Calculated properties

* a single Zr adatom on Au(100): RPBE (remark: the same calculation in r2SCAN+rVV10 missed its lab check on barriers; the adatom is metastable, as it's lower once it enters or rearranges the surface) E_a for exchange with a surface atom 0.005 eV
* 3C-SiC, C monovacancy (VC), net spin 1 μB at charge +1 and 0 μB at charge 0: r²SCAN (remark: this method missed its lab check) (0/+) donor level above the valence band 1.53 eV, (0/+) donor level below the conduction band 0.20 eV
* reduced-density amorphous InGaZnO4 (ρ = 4.75 g cm⁻³), 16 O atoms (those within 4 Å of the defect) at an O vacancy holding two H (charge 0; as two H on metals; the missing O was bonded to 2 In, 1 Ga and 1 Zn; nearest metals In at 2.0 Å, Ga at 2.3 Å, Zn at 2.6 Å, In at 2.6 Å and Zn at 3.5 Å): r²SCAN (remark: not checked against measurements; a learned potential made the glass; includes a lasting rearrangement of the glass) mean O 1s binding energy shift in the initial-state approximation, relative to the same atoms without the defect 0.10 eV
* neodymium-doped HfO2, monoclinic P21/c polymorph, 6.25% cation-site substitution, 1.56% of O sites vacant as compensation, clamped to the polar phase's (001) plane at 0% biaxial strain, in its own lowest orientation, one quasi-random Hf30Nd2O63 cell: PBEsol (remark: not checked against measurements) shortest lattice parameter of the pseudocubic cell 5.041 Å, middle pseudocubic lattice parameter 5.254 Å, maximum pseudocubic lattice parameter 5.280 Å
* Pt2Si (space group I4/mmm), in shear on (010) along [100], other stresses relaxed: r²SCAN minimum eigenvalue of the acoustic tensor at 3.9% shear strain 29.7 GPa
* single Nb adatom on the Cu(110) surface: transition-state theory on PBEsol with r2SCAN+rVV10's prefactor (remark: the same calculation in r2SCAN+rVV10 missed its lab check on barriers; the adatom is metastable, as it's lower once it enters or rearranges the surface; functionals disagree on its spin; the prefactor is assumed, and may be tenfold off) exchange rate per path with a surface atom at 25 °C 1.3e+10 s⁻¹, exchange rate per path with a surface atom at 100 °C 3.6e+10 s⁻¹
* ScCp2Cl adsorbed on Al/Sc-terminated Al3Sc(111) precovered with 3.4 CH3CH(CH2)CH3 per nm², 2.03 nm² cell: rev-vdW-DF2 (remark: this method missed its lab check on clean surfaces; it binds differently on the clean surface) adsorption energy difference from the bare surface (positive if weaker) 0.88 eV
* clean TiN(100), I atom (bonded to Ti of the surface) of reacted HI (split into I (on Ti) and H (on Ti)), coverage 0.86 per nm²: RPBE ΔSCF on r2SCAN+rVV10 geometries (remark: its lab check passed, but had no case like this; other products may be lower) I 3d5/2 core-level binding energy (CLBE, Fermi-level reference, aligned to one measured peak) 619.05 eV
* clean GaAs(110), F atom (in F5W; bonded to W; F-W 1.87 Å) of the adsorbed product of the step WF6 → WF5* + F*, coverage 0.74 per nm²: r2SCAN on r2SCAN+rVV10 geometries (remark: the product may have lower forms; less sure, as electrons probably drifted into a level that the hole pulls down) Bader charge on F in the core-hole state, including the charge of the hole 0.04 e, Bader electrons gained by the adsorbate upon core-hole creation (overestimates the charge transfer) 0.66
* alpha-quartz SiO2, interstitial H next to S incorporated on the O sublattice (H_i–S_O), net spin 1 μB at charge 0 and 0 μB at charge -1, in a metastable form at charge -1: DD-r2SCAN (remark: one charge is never the lowest (negative U); one vibration describes it poorly; such values missed their lab check) Huang–Rhys factor on the q = 0 potential energy surface, starting from the q = -1 structure 73, accepting-mode phonon energy ħΩ for charge state 0, along the 0/-1 configuration coordinate 35 meV, Huang–Rhys factor on the q = -1 potential energy surface, starting from the q = 0 structure 39, accepting-mode phonon energy ħΩ for charge state -1, along the 0/-1 configuration coordinate 67 meV, emission linewidth at 0 K for electron capture by the 0 charge state 0.58 eV, emission FWHM at 0 K for hole capture in charge state -1 0.75 eV
* aqueous-phase Si-N cleavage by HF + H3PO4 in Si(NHSiH3)(NH2)2-NH2 (SiN cluster model), 3 further explicit waters, etchant at 1 mol/L, its parts already together, associative path: PBE0-D3(BJ)/SMD//B3LYP-D4 (remark: this method missed its lab check; in ωB97M-V/SMD it lies below a neighboring minimum, so is no barrier from that side) TS3 free energy referenced to the free reactants (H transfer, 25 °C) -89.4 kJ/mol
* adsorbed atomic Cl on Al-terminated Al3Ti(110) precovered with 10.7 × 10¹⁴ C atoms/cm², 1.4 nm² cell: rev-vdW-DF2 (remark: the surface itself rearranges; the layer rearranges into a lower form than its reference; the layer has a lower arrangement that the search missed; may include a further rebuilding of the surface) smallest bond length between Cl of the adsorbate and Al of the surface 2.32 Å
* SiHI2 on CH3-covered, Si-terminated NbSi2(10-12) (CH3 coverage 7.8 nm⁻²), 1.53 nm² cell: rev-vdW-DF2 (remark: this method missed its lab check on clean surfaces; the surface itself rearranges; the layer rearranges into a higher form than its reference, and a lower one may exist; an adsorbate has partly split; an adsorbed state may be short-lived; may include a further rebuilding of the surface) adsorption energy difference from the bare surface (positive if weaker) 0.89 eV
* a-InGaZnO (In:Ga:Zn = 2:3:1), Ga atom (bonded to 4 O; 3.21 Å from the defect) at interstitial H (charge +1; as a hydroxyl; nearest metals Ga at 2.4 Å, Ga at 2.5 Å, Ga at 3.2 Å, Ga at 3.2 Å and In at 3.5 Å): r²SCAN (remark: not checked against measurements; a learned potential made the glass; includes a lasting rearrangement of the glass; without the cell's charged background, about 0.2 eV higher per unit of positive charge; with the core hole its sign may differ) Ga 1s binding energy shift without final-state effects, relative to the Ga average in the defect-free film -0.27 eV, Ga 1s BE shift (initial state only, same atom, defective minus pristine) 0.06 eV
* cubic diamond (C), Sn substitutional next to a Be substitutional (SnC–BeC), in its lowest form at each charge: r²SCAN trace of the relaxation volume tensor for q = -1, E_F at the VBM 18.3 Å^3, V_rel (q = -1, E_F = CBM) 17.5 Å^3, ∂E^f/∂ε_biax, (001) plane, tensile ε > 0, q = -1, E_F = VBM -919 meV/%, dE_f/dε for uniaxial stress ∥ [110] (ε > 0 in tension, q = -1, E_F = E_VBM, min. over orientations) -522 meV/%, max. dE_f/dε over orientations (uniaxial stress ∥ [110], tensile ε > 0, q = -1, E_F = E_VBM) -385 meV/%
* CHC(O)CO on Ir(100): rev-vdW-DF2 smallest bond length between C of the adsorbate and Ir of the surface 1.99 Å, smallest bond length between O of the adsorbate and Ir of the surface 2.08 Å, carbon–hydrogen bond length in the adsorbate 1.10 Å, longest C-C bond length in the adsorbate 1.54 Å, r_max(C–O), adsorbate-internal bonds 1.30 Å
* wurtzite GaN (space group P63mc), N on Ga's site, charge -2, spin 1, about C1 symmetry, nucleus: Ga with 4 N at 1.91 to 1.93 Å, 2.69 Å from the atom with the most spin: PBEsol on HSE06 geometries (remark: the state is in doubt; the ground state is unsure; the isotropic part lacks core polarization) isotropic hyperfine parameter a(⁶⁹Ga) 168 MHz, b(⁶⁹Ga) (axial hf term, A∥ = a + 2b) 12.2 MHz
* the reaction Ru(chd)(CO)3* → Ru(cyclo[CH2CHCHCHCHCH])(CO)3* + H* on Ru(10-15) precovered with 11.8 H per nm², 1.69 nm² cell, chd: 1,3-cyclohexadiene: optB88-vdW//rev-vdW-DF2 (remark: the same calculation in rev-vdW-DF2 missed its lab check on clean surfaces' barriers; it binds differently on the clean surface) change in apparent activation energy relative to the clean surface, both measured from the gas phase 1.46 eV
* splitting of surface-bound C2H6 into 2 surface-bound CH3 fragments on aluminum-terminated Ni2Al3(10-11): harmonic transition-state theory on optB88-vdW//rev-vdW-DF2 (remark: the same calculation in rev-vdW-DF2 missed its lab check on barriers) log10 k_f(200 °C) in s⁻¹ -9.5, log10 k_f(300 °C) in s⁻¹ -5.6, log10 k_f(400 °C) in s⁻¹ -2.8, 300 °C reverse rate constant per site at unit coverages, log10(k/s⁻¹) -13.8, log10 of the reactive sticking coefficient at 300 °C -17.0
* hydroxylated m-HfO2(001) with 7.6 bridging OH/nm², band of the O-H stretch of hydrogen-bonded OH bonded to two Hf (3 modes per cell) at the reacting site before the step O-H* + MoO2Cl2 → O-MoO2Cl* + HCl, 1.1 nm² cell: PBEsol bond length averaged over the stretching bonds 1.002 Å
* clean (111) face of In2O3 in the bixbyite structure, etch step *OH + *OH → *O + H2O(g) (H2O forming from OH and a neighbouring OH; once the site has reacted with 2 HCl), 1.78 nm² cell: RPBE//r2SCAN+rVV10 (remark: not checked against measurements; the initial surface may have a lower form) reaction energy to separated products 1.91 eV
* a-InGaZnO (In:Ga:Zn = 1:3:2), Ga atom (bonded to 4 O; 3.74 Å from the defect) at an O vacancy (charge +2; the missing O was bonded to 2 Ga and 1 Zn; nearest metals Ga at 1.9 Å, Zn at 2.1 Å, Ga at 2.6 Å, Ga at 3.2 Å and Zn at 3.3 Å): LAK on r2SCAN geometries (remark: such values missed their lab check; a learned potential made the glass) ⁷¹Ga quadrupolar coupling constant C_Q 17.7 MHz
* amorphous gallium zinc oxide with an atomic Ga:Zn ratio of 1:1, Zn atom (bonded to 4 O; 2.33 Å from the defect) at interstitial H (charge +1; as a hydroxyl; nearest metals Zn at 2.3 Å, Zn at 2.4 Å, Zn at 2.4 Å, Zn at 2.6 Å and Ga at 3.6 Å): HSE06 on r2SCAN geometries (remark: such values missed their lab check; a learned potential made the glass) ⁶⁷Zn C_Q 26.9 MHz
* a-InGaZnO (In:Ga:Zn = 2:1:3), In atom (with a share of the trapped electrons; neighbours O at 2.11, 2.19, 2.26 and 2.57 Å; nearest metal Zn at 2.57 Å; 1.8 Å from the defect) at an O vacancy holding one H (charge -1; as H on metal; the missing O was bonded to 1 In and 2 Zn; nearest metals Zn at 1.2 Å, In at 1.8 Å, Zn at 2.0 Å, Zn at 3.2 Å and Zn at 3.3 Å): LAK ΔSCF on r2SCAN geometries (remark: not checked against measurements; a learned potential made the glass; it may ionize in a larger cell; metals trap two of the electrons, and in HSE06 such forms are almost never as stable as charge +1; without the cell's charged background, about 0.2 eV higher per unit of positive charge) ΔE_B(In 3d) with respect to the pristine-film In average -0.60 eV